DFT results

At the PBEsol on r²SCAN geometries level, solute Rh atoms in ruthenium monosilicide (RuSi) [Pm-3m] (chemical potentials bounded by the elemental phases or spontaneous vacancy formation, competing compounds not considered) (remark: the same calculation in r2SCAN missed its lab check; this route is in doubt) shows a Ru-rich equilibrium activation enthalpy of diffusion via V_Ru, with its most stable site as the zero of energy of 5.40 eV, a Q (V_Si mechanism, equilibrium, Ru-rich, from the most stable site) of 3.75 eV, a Q (V_Ru mechanism, equilibrium, Si-rich, from the most stable site) of 4.48 eV and a Si-rich equilibrium activation enthalpy of diffusion via V_Si, with its most stable site as the zero of energy of 6.51 eV.
According to RPBE on r²SCAN geometries, dissolved In in RuAl [Pm-3m] (rich limits set by the pure elements or spontaneous vacancies, ignoring other compounds) (remark: the same calculation in r2SCAN missed its lab check; this route is in doubt) has a Ru-rich equilibrium activation enthalpy of diffusion via V_Ru, with its most stable site as the zero of energy of 4.04 eV, a Q (V_Al mechanism, equilibrium, Ru-rich, from the most stable site) of 5.00 eV, a Q (V_Ru mechanism, equilibrium, Al-rich, from the most stable site) of 2.38 eV and an Al-rich equilibrium activation enthalpy of diffusion via V_Al, with its most stable site as the zero of energy of 8.41 eV.